DFT results

formula & space group & case & functional & nearest-neighbor distance of Cr at the dislocation core, charge state -1 [Å] & Löwdin Q(Cr), core site, charge state -1 [e] & Hirshfeld magnetic moment of Cr at the dislocation core in charge state -1 [μB] & distance from the dislocation core center to the most stable site, q = -1 [Å] & excess Voronoi cell volume in the defect-free core at its preferred segregation site (charge state -1) [%] \\
\hline
Si & Fd-3m & Cr on Si's site at the 90° Shockley partial, Burgers vector 1/6⟨112⟩, line along ⟨110⟩, glide plane (111), core structure: glide set, with the single-period reconstruction, one defect per 15.4 Å of line & r2SCAN & 2.43 & 0.72 & 3.10 & 0.6 & 0.0 \\